First-principles data

With HISS+SOC, we obtain for Ga<sub>3</sub>AlN<sub>2</sub>Sb<sub>2</sub> (space group Cm, monoclinic) a computed band gap of 0.00 eV. With WC, we obtain for yttrium silver telluride (YAgTe<sub>2</sub>) (space group P-3m1, trigonal) a computed band gap of 0.51 eV. Calculations on AlB2N2P (space group I-4m2) (+3% uniaxial strain along [001]) with MS2 yield a computed band gap of 1.62 eV. With r²SCAN, we obtain for SnSiGe<sub>2</sub> (space group P3m1, trigonal) (P = 3 GPa) a computed band gap of 0.00 eV. Calculations on TiCu<sub>2</sub>Ga intermetallic (space group P4/mmm, tetragonal) with TM yield a computed band gap of 0.00 eV. With HISS+SOC, we obtain for NbSbP₂O₁₀ (space group P4mm) a computed band gap of 4.35 eV. Calculations on cesium tin mercury bromide (Cs<sub>2</sub>SnHgBr<sub>6</sub>) (space group R-3, rhombohedral) (+1.2% (0001) biaxial strain) with evGW0@r²SCAN yield a computed band gap of 1.25 eV. Experimentally, unstrained Ti2AlN (MAX phase, P63/mmc) has a band gap of 0 eV (a metal, no gap). Calculations on Ti2AlN (space group P63/mmc) (-1% uniaxial strain along [1-100]) with HSE yield a computed band gap of 0.00 eV. Calculations on Ca<sub>2</sub>Pd<sub>2</sub>Ag intermetallic (space group Immm, orthorhombic) with HSE yield a computed band gap of 0.00 eV. In experiments on unstrained NiTi (martensite, P21/m), the band gap is 0 eV (metallic, no gap). With GGA-PBEsol, we obtain for monoclinic NiTi (strained +2.4% in shear between [100] and [010]) (remark: doubtful: it relaxed to a cell whose proportions differ from the given one's by over 8%) a computed band gap of 0.00 eV. Calculations on ZrSi<sub>2</sub>C<sub>3</sub> (space group Imm2, orthorhombic) (+1.5% uniaxial strain parallel to [010]) with GGA-PBEsol yield a computed band gap of 0.23 eV. Calculations on TaNi intermetallic (space group P4/mmm, tetragonal) with PBEsol+DMFT yield a computed band gap of 0.00 eV. With r²SCAN, we obtain for yttrium nickel cadmium silicide (YNiCdSi<sub>2</sub>) (space group I-4m2, tetragonal) a computed band gap of 0.00 eV. Calculations on tungsten titanium carbide (WTiC<sub>2</sub>) (space group P-6, hexagonal) with HSE03 yield a computed band gap of 0.00 eV. With HSE, we obtain for Ti4CrC4 (space group I4/m) a computed band gap of 0.00 eV. With HSE, we obtain for scandium cobalt carbide (ScCoC<sub>2</sub>) (space group P4/nmm, tetragonal) a computed band gap of 0.00 eV. As measured, unstrained Ti3C2Ge (MAX phase, P63/mmc) has a band gap of 0 eV (a metal, no gap). With HSE, we obtain for Ti<sub>3</sub>C<sub>2</sub>Ge MAX phase (-0.8% (0001) biaxial strain) a computed band gap of 0.00 eV. Calculations on Cd<sub>2</sub>Si<sub>2</sub>P<sub>3</sub>As (space group C2, monoclinic) (cell parameters taken from Mg<sub>2</sub>Si<sub>2</sub>P<sub>3</sub>As) with HSE yield a computed band gap of 1.75 eV. Calculations on HgZn<sub>3</sub>SeTe<sub>3</sub> (space group Amm2, orthorhombic) with LDA yield a computed band gap of 0.00 eV. With HSE, we obtain for HfAuCuIn intermetallic (space group F-43m, cubic) a computed band gap of 0.00 eV. With mTASK, we obtain for In<sub>2</sub>S<sub>2</sub>Se (space group Immm, orthorhombic) a computed band gap of 1.12 eV. With GGA-PBEsol, we obtain for TiSi<sub>4</sub>C<sub>5</sub> (space group I-4, tetragonal) a computed band gap of 1.79 eV. With BLYP, we obtain for CuAu-ordered GaAlN2 (space group P-4m2) a computed band gap of 2.99 eV. With HSE, we obtain for Mg<sub>5</sub>CdIr<sub>4</sub>Ag<sub>2</sub> intermetallic (space group I4/mmm, tetragonal) a computed band gap of 0.00 eV.